rhombohedral BiAlO3, Ta dopant on a Bi site (Ta_Bi), 1 in every 8 substituted | r²SCAN | lattice constant a 5.348 Å | lattice constant c 13.28 Å | mean distance from the doped site to its 6 nearest neighbours 2.199 Å | change in volume per atom -1.075 %
GaSH (P1), P substituting for S (site 1 of 2), 1 in 8 | r²SCAN+D3(BJ) | lattice constant a 3.622 Å | lattice constant b 3.622 Å | lattice constant c 9.947 Å | mean distance from the doped site to its 3 nearest neighbours 2.292 Å | change in volume per atom 0.381 %
cubic indium sulfide (In3S4) (#227), Ni dopant on an In site (Ni_In) (4-fold site), with 8.33% nickel | PBEsol | lattice constant a 10.78 Å | mean distance from the doped site to its 4 nearest neighbours 2.247 Å | change in volume per atom -5.739 %
hexagonal ZrPdSn intermetallic (#194) | r²SCAN | lattice constant a 4.665 Å | lattice constant c 6.144 Å | density 9.073 g/cm³ | mean distance to the nearest neighbour 2.820 Å | shortest distance between two atoms 2.694 Å; vs measured: ZrPdSn (AgAsMg type, F-43m): density 8.32 g/cm³ (powder, X-ray density)
Hf3Si (I4/mmm) | r²SCAN | lattice constant a 4.129 Å | lattice constant c 9.141 Å
trirutile WV2O6 | r²SCAN | lattice constant a 4.622 Å | lattice constant c 8.860 Å; vs measured: a = 4.621, c = 8.886 Å (trirutile)
triclinic In6GaP4As3 (#1), Sb dopant on a P site (Sb_P) (site 1 of 4), 1 in every 8 substituted | r²SCAN | lattice constant a 4.216 Å | lattice constant b 5.976 Å | lattice constant c 15.25 Å | mean distance from the doped site to its 4 nearest neighbours 2.733 Å | change in volume per atom 2.375 %
Cr3Fe3GeAs2 (P-62m) | PBEsol | lattice constant a 5.894 Å | lattice constant c 3.674 Å | density 8.202 g/cm³ | mean distance to the nearest neighbour 2.346 Å | shortest distance between two atoms 2.266 Å
orthorhombic rubidium silver oxide (RbAgO2) (#63) | HSE06 | lattice constant a 4.721 Å | lattice constant b 12.41 Å | lattice constant c 5.906 Å | density 4.324 g/cm³ | mean distance to the nearest neighbour 2.191 Å | shortest distance between two atoms 1.982 Å
orthorhombic Cu4TeSe5 (#59), Bi dopant on a Se site (Bi_Se) (next to 4 Cu), 1 in every 20 substituted | r²SCAN | lattice constant a 7.675 Å | lattice constant b 8.356 Å | lattice constant c 6.634 Å | mean distance from the doped site to its 4 nearest neighbours 2.677 Å | change in volume per atom 1.472 %
TiAuIn2 (P4/mmm), Pb substituting for In, 1 in 16 | r²SCAN | lattice constant a 4.342 Å | lattice constant c 4.094 Å | mean distance from the doped site to its 12 nearest neighbours 3.054 Å | change in volume per atom 0.861 %
CuAu-ordered CuInS2 (P-4m2), Hf substituting for In, 1 in 8 | r²SCAN | lattice constant a 3.966 Å | lattice constant c 5.423 Å | mean distance from the doped site to its 4 nearest neighbours 2.423 Å | change in volume per atom 0.508 %